Simulation summary

Formula; Space group; Case; Functional; Remark; Result
K2NiF6; Fm-3m; -; DFT (PBEsol); doubtful; hole effective mass (harmonic mean over directions) 6.957 mₑ
GeSiO4; P2_1; under 2 GPa pressure; DFT (PBEsol); doubtful; hole effective mass (harmonic mean over directions) 3.439 mₑ
In5GaAl2N8; Cm; -3.6% (001) biaxial strain; LAK; -; hole effective mass (harmonic mean over directions) 0.486 mₑ
Ga2AlAs3; P3m1; -; PW91; -; hole effective mass (harmonic mean over directions) 0.145 mₑ
PbSi2N4; P2_1/m; -; DFT (PBE); -; hole effective mass (harmonic mean over directions) 1.431 mₑ
Cu2HgTiS4; I-42m; -; DFT (PBEsol); doubtful; hole effective mass (harmonic mean over directions) 0.815 mₑ
beta-Si3N4; P6_3/m; uniaxial [0001] strain of -1%; GFN1-xTB (tight binding); -; "hole effective mass (harmonic mean over directions) 1.725 mₑ; energy relative to the unstrained structure 1.164 meV atom⁻¹; σ (uniaxial, tension positive) -3.303 GPa"
WMo3S8; P-6m2; uniaxial [11-20] strain of -1.5%; PBE+D3(BJ); -; "hole effective mass (harmonic mean over directions) 0.746 mₑ; energy relative to the unstrained structure 2.882 meV atom⁻¹; σ (uniaxial, tension positive) -3.505 GPa"
PbSnS2; -; sheet, -0.75% biaxial strain in its plane; GLLB-SC; -; hole effective mass (harmonic mean over directions) 0.392 mₑ
Ca2ScNbO6; P4/mmm; -; DFT (PBE); doubtful; hole effective mass (harmonic mean over directions) 1.393 mₑ
ScB5N6; R32; under 0.5 GPa pressure; PBE+D3(BJ); doubtful; hole effective mass (harmonic mean over directions) 2.728 mₑ
GeSn3S5Se3; Pm; +1.6% biaxial strain parallel to (001), zero out-of-plane strain; PBE+D3(BJ); doubtful: the k-points may have missed a band edge, or a crossing of bands; hole effective mass (harmonic mean over directions) 0.723 mₑ
InGaAl2O6; R3; +3% uniaxial strain along [11-20], other dimensions held; optB88-vdW; doubtful; hole effective mass (harmonic mean over directions) 1.765 mₑ
HfZrO4; Pc; -4.5% (001) biaxial strain; BLYP; doubtful; hole effective mass (harmonic mean over directions) 1.374 mₑ
Ca4PSbO; I4mm; +1.6% biaxial strain parallel to (001), zero out-of-plane strain; DFT (PBE); -; "hole effective mass (harmonic mean over directions) 0.337 mₑ; energy relative to the unstrained structure 4.699 meV atom⁻¹; mean in-plane normal stress in the tension-positive convention 1.978 GPa"
CSiO4; P-3m1; -; r2SCAN meta-GGA; doubtful; hole effective mass (harmonic mean over directions) 1.280 mₑ
ScInN2; Pmn2_1; uniaxial [001] strain of +2.4%; r2SCAN+D3(BJ); -; "hole effective mass (harmonic mean over directions) 1.016 mₑ; energy relative to the unstrained structure 2.126 meV atom⁻¹; σ (uniaxial, tension positive) 2.012 GPa"
CsSbP2O8; P-3; uniaxial [0001] strain of +0.8%; r2SCAN meta-GGA; doubtful; hole effective mass (harmonic mean over directions) 2.471 mₑ
K2SiO3; C2/c; -; mBJ; doubtful; hole effective mass (harmonic mean over directions) 5.774 mₑ
GeC3O8; C2; -; optB88-vdW; -; hole effective mass (harmonic mean over directions) 2.069 mₑ
orthorhombic SiS2; -; -2.25% strain along the [010] axis, no transverse cell relaxation; PBE+D3(BJ); -; "hole effective mass (harmonic mean over directions) 1.429 mₑ; energy relative to the unstrained structure 0.789 meV atom⁻¹; σ (uniaxial, tension positive) -0.365 GPa"
Li2TiO3; C2/c; -2.4% biaxial strain parallel to (001), zero out-of-plane strain; DFT (PBE); doubtful; hole effective mass (harmonic mean over directions) 1.258 mₑ
Zn3InGaO6; R3m; at 6 GPa; DFT (PBEsol); -; hole effective mass (harmonic mean over directions) 0.950 mₑ
TaSbO5; P2/m; -; DFT (PBEsol); -; "hole effective mass (harmonic mean over directions) 1.600 mₑ; G_Hill 99.47 GPa; E_Hill 253.9 GPa"
KCrP2O7; C2; -; DFT (PBE); doubtful; hole effective mass (harmonic mean over directions) 5.528 mₑ
Sb3AsSe3; R3m; +2.4% strain along the [1-100] axis, no transverse cell relaxation; DFT-LDA; doubtful; hole effective mass (harmonic mean over directions) 0.733 mₑ
ZrSiO4; P2_1/c; -; TASK; doubtful; hole effective mass (harmonic mean over directions) 2.160 mₑ
GaAlBN3; P-3m1; -; DFT-LDA; -; hole effective mass (harmonic mean over directions) 0.523 mₑ
InAlZnO4; R3m; +2% (0001) biaxial strain; DFT-LDA; doubtful; hole effective mass (harmonic mean over directions) 2.027 mₑ
TeF4; P2_12_12_1; +3% shear deformation between [001] and [010]; PBEsol+D3(BJ); -; hole effective mass (harmonic mean over directions) 0.694 mₑ
SnTeO4; Cmmm; -; DFT (PBE); -; hole effective mass (harmonic mean over directions) 0.619 mₑ
GaAlB2N4; Amm2; +2% strain along the [100] axis, no transverse cell relaxation; r2SCAN meta-GGA; -; "hole effective mass (harmonic mean over directions) 0.609 mₑ; energy relative to the unstrained structure 5.298 meV atom⁻¹; σ (uniaxial, tension positive) 10.38 GPa"